r²SCAN+rVV10 run on CdZn(CN2)2 in No. 24, temperature: 300 finished: LTC in the direction of easiest heat flow at 300 K from the phonon Boltzmann equation at the r2SCAN level = 2.98 W m⁻¹ K⁻¹, isotopically pure average lattice thermal conductivity at 300 K (r2SCAN, BTE) = 1.95 W m⁻¹ K⁻¹, four-phonon contribution to the total scattering rate of heat-carrying phonons at 300 K (BTE, r2SCAN) = 47.1 %, mean free path above which phonons carry half of the heat at 300 K (Boltzmann transport, r²SCAN) = 15.3 nm, lattice thermal conductivity along the a axis at 300 K from the Boltzmann transport equation with r2SCAN = 1.46 W m⁻¹ K⁻¹, κph(300 K) parallel to b from the Peierls–Boltzmann equation at the r²SCAN level = 1.40 W m⁻¹ K⁻¹
HSE06 hybrid DFT run on Ba2TbInSe5 in No. 36 (remark: 4f levels left out) finished: calculated minimum vertical gap between the valence and conduction bands = 2.03 eV